Calculated properties

Task: estimate the DFT (PBEsol) result for a (100) slab of Ga1 K1 Po2 in I4/mcm, no. 140 (8.7 Å film).
Answer: ionization energy 5.0 eV

Task: estimate the HSE06 hybrid DFT result for a (110) slab of Al1 Cs1 Se2 in Ama2, no. 40 (11.0 Å film) (remark: doubtful: the cells may differ in a second way, such as a distortion that only some of them made, so their differences needn't come from the stated change).
Answer: ionization energy 5.7 eV

Q: What does r2SCAN meta-GGA give for a (11-20) slab of As1 Be1 Li1 in P6_3mc, no. 186 (7.7 Å film)?
A: The ionization energy is 4.1 eV.

Q: What does r2SCAN meta-GGA give for a (100) slab of Ba1 Bi4 Mg2 Sr1 in I4mm, no. 107 (4.6 Å film)?
A: The ionization energy is 4.1 eV.